{"compound": "AlCsTe₂", "space_group": "C2", "system": "I_Te defect (4-fold site), 1 in 16", "method": "DFT-PBEsol", "lattice parameter a [Å]": 13.68, "lattice constant b [Å]": 7.863, "c-axis length [Å]": 6.708, "average bond length at the dopant site (2 nearest neighbors) [Å]": 3.078, "change in average atomic volume [%]": -1.380}